Pt [Fm-3m] | r²SCAN on rescaled PBEsol geometries (remark: not checked against measurements) | bulk ballistic conductance per area at 300 K (along [001]) 2.07 ×10¹⁵ S/m²
the gas-phase reaction RuO4 + Si(OH)(NH2)3 → RuO3(OSi(NH2)3)(OH), second reactant: a molecular model of a silanol on nitride; surface modeled: silicon nitride | CCSD(T)//ωB97X-D3(BJ) (remark: not checked against measurements; its basis overbinds saddles with such heavy atoms, so the barrier is probably too low) | activation enthalpy at 298 K (from separated reactants, singlet path) 106.4 kJ/mol
Cu at the bcc Mo Σ13 (431)[-111] symmetric tilt boundary, one solute atom per 1.01 nm² | PBEsol (remark: the same calculation in r2SCAN missed its lab check) | segregation energy from a substitutional site in bulk Mo (negative if bound) (most stable site) -0.68 eV
dissociation step O2(a) → 2 O(a) on Ru(0001) bearing an adlayer of 1.9 EtCp per square nanometre, 1.59 nm² cell | harmonic transition-state theory on r²SCAN+rVV10//rev-vdW-DF2 (remark: the same calculation in rev-vdW-DF2 missed its lab check on clean surfaces' barriers; any barrier to entering the layer is left out; no saddle, as the path falls straight to the products) | log10 of the reaction probability per collision from the gas (300 °C, if the layer doesn't block it) 0.0
the reaction cyclo[C(CHCH3)CHCHCHCH]* → cyclo[C(CHCH2)CHCHCHCH]* + H* on Al-terminated RuAl(100) | optB88-vdW//rev-vdW-DF2 (remark: not checked against measurements) | reaction energy (each species adsorbed separately) 0.41 eV
am-InGaZnO4, O atom (bonded to 1 Ga and 3 Zn; 3.76 Å from the defect) at an O vacancy (charge 0; the missing O was bonded to 1 In, 1 Ga and 2 Zn; nearest metals Ga at 1.5 Å, Zn at 1.7 Å, In at 2.3 Å, Zn at 2.6 Å and Zn at 3.3 Å) | LAK on r²SCAN geometries (remark: such values missed their lab check; a learned potential made the glass) | quadrupole coupling C_Q of ¹⁷O 2.10 MHz
low quartz (SiO2), As–H complex (As_{Si}–H_{i}), net spin 1 μB at charge -1 and 0 μB at charge -2, in a metastable form at charge -1 | HISS (remark: one charge is never the lowest (negative U); the pair isn't bound at some charges; such values missed their lab check) | relaxation energy (charge -1, from the geometry of charge -2) 2.10 eV | relaxation energy (charge -2, from the geometry of charge -1) 2.12 eV
amorphous Al2O3 film surface with an areal OH density of 7.2/nm², reaction Mo(MeCp)(CO)2(NO) → Mo(MeCp)(CO)(NO)* + CO (Mo(MeCp)(CO)2(NO) = dicarbonyl(methylcyclopentadienyl)(nitrosyl)molybdenum), 1.11 nm² cell, gas at 10 Pa | transition-state theory on ωB97M-V//r²SCAN+rVV10 (remark: r2SCAN+rVV10 missed its lab check on sticking probabilities; one patch of a glass that a learned potential made; the slab has a lower form) | log10 of the net rate per site in s⁻¹, ignoring competing reactions (150 °C) -1.3 | log10 of the net rate per site in s⁻¹, ignoring competing reactions (250 °C) -1.5 | log10 of the net rate per site in s⁻¹, ignoring competing reactions (350 °C) -1.7 | log10 of the net rate per site in s⁻¹, ignoring competing reactions (450 °C) -1.8
amorphous WO3 with 4.1 OH/nm² (model of the native oxide on W), MoCl5 adsorbed on a full inhibitor layer of butylphosphonic acid (bound by BuPO3H2 + OH* → PC4H10O3* + H2O; 1.4 per nm²), 1.46 nm² cell | optB88-vdW//r²SCAN+rVV10 (remark: not checked against measurements; one patch of a glass that a learned potential made) | molecular adsorption energy (negative if bound) -0.98 eV
OH-terminated m-HfO2(-111) (terminal OH: 2.3 nm⁻², bridging OH: 2.3 nm⁻²), Hf atom (in C8H13HfO; bonded to O and 6 C, and to 2 O of the surface) of the adsorbed product of the step O-H* + Hf(MeCp)2Me(OMe) → O-Hf(MeCp)Me(OMe)* + MeCpH, coverage 0.76 per nm² | HSE06 ΔSCF on r²SCAN+rVV10 geometries (remark: not checked against measurements; the product may have lower forms; less sure for a transition metal in a compound) | core-level Hf 4f7/2 binding-energy shift (relative to Hf bonded to O and 11 C in gaseous Hf(MeCp)2Me(OMe)) 0.25 eV
β-Si3N4(0001) with 6.0 NH2 and 6.0 NH per nm², Cl atom (in BCl2; bonded to B; one of 2 alike) of the adsorbed product of the step N-H* + BCl3 → N-BCl2* + HCl, coverage 0.67 per nm² | r²SCAN ΔSCF on r²SCAN+rVV10 geometries (remark: its lab check passed, but had no case like this; the product may have lower forms) | core-level Cl 2p3/2 binding energy (from the vacuum level of the adsorbate-free surface, calibrated to one measured line) 204.18 eV
C [Fd-3m], interstitial Mn atom (Mn_{i}), charge +1, no free-carrier scattering | r²SCAN + T-matrix and Boltzmann transport (remark: this method missed its lab check on dopants that give free carriers; rough, as a distortion around the defect is nearly unstable) | lattice thermal conductivity at 300 K (1e17 defects/cm³) 2300 W/(m K) | lattice thermal conductivity at 300 K (1e18 defects/cm³) 2030 W/(m K) | lattice thermal conductivity at 300 K (1e19 defects/cm³) 1130 W/(m K) | lattice thermal conductivity at 300 K (1e20 defects/cm³) 333 W/(m K)
interstitial N at the coincidence interface of B20 CoSi(001) with Ti(0001), one solute atom per 1.15 nm², matched at 6:15 surface cells, rotated by 0°, Ti strained by 3.4% and -0.5% | r2SCAN (remark: this method missed its lab check; an idealized interface, with no sites tried inside the Ti; the partner has distorted; the host has moments that may be an artifact; the interface was relaxed in a higher electronic state; the conductor would break within itself first) | Rice-Wang change in the work of separation per solute atom (negative if embrittling) (solute on the CoSi fracture surface) 2.53 eV | change in the work of separation per area (solute on the CoSi fracture surface) 0.35 J/m²
wurtzite AlN with 8.33% Y on the cation sublattice, (0001) film at -2% biaxial strain, one quasi-random Al44Y4N48 cell, single domain | PBEsol (remark: not checked against measurements) | elastic constant C11 359 GPa | elastic constant C12 159 GPa | elastic constant C13 121 GPa | elastic constant C33 347 GPa | elastic constant C44 89 GPa
O vacancy with extra NH, near the a-Al2O3/a-InGaZnO4 interface, 6.4 Å into the amorphous InGaZnO4 from interface 1 | HISS (remark: one site in one model; a metastable level in HSE06; the same calculation in HSE06 missed its lab check) | transition level above valence band of amorphous InGaZnO4 (+1/0) 1.62 eV
cubic zinc-blende GaN with 50% of the cations substituted by Er, stress-free, one quasi-random Ga24Er24N48 cell | r²SCAN+rVV10 | volume per cation site 28.31 Å³